* LiRuO<sub>3</sub> (R3c, no. 161): DFT-r2SCAN largest atomic moment 1.27 μB, magnetisation 0.00 T
* K<sub>2</sub>Mg<sub>2</sub>BiSb (P4/nmm, no. 129): an optimally tuned hybrid (PBE-based, with a spin-orbit correction) theoretical excess of the least direct gap over the band gap, by the optimally tuned hybrid 0.00 eV
* tantalum technetium boride Ta2TcB2 (P4/mbm): DFT-r2SCAN bulk modulus 307 GPa
* ScWCl<sub>6</sub> (Fm-3m, no. 225): r²SCAN+rVV10 density 3.15 g/cm³, energy above competing phases 261 meV/atom, cohesive energy 4.08 eV/atom